[r2SCAN shifted to the HSE06 gap] VAlCa2O6 (C2/m): long-wavelength limit of the optical refractive index n_∞ = 2.34, optical permittivity ε_opt = 5.47, RI at 589 nm = 2.52, long-wavelength birefringence = 0.009, optical birefringence at 589 nm = 0.017, Abbe number = 8.1